Calculated properties

DFT-LDA run on orthorhombic Pb2TeS [No. 69] finished: volume = 27 Å3/atom
DFT (PBE) run on orthorhombic Y3VB7 [No. 63] finished: volume = 12 Å3/atom
GW (G0W0@PBE) run on A-type Y2O3 [P-3m1], at 5 GPa finished: calculated direct band gap = 6.046 eV [observed: Y2O3 (cubic, Ia-3) at ambient pressure: band gap 5.6 eV]
DFT (PBE) run on cubic TiS2 [No. 225] (remark: doubtful) finished: electronic DOS in a window of about ±0.2 eV centered on the Fermi energy = 0.927 states/eV per atom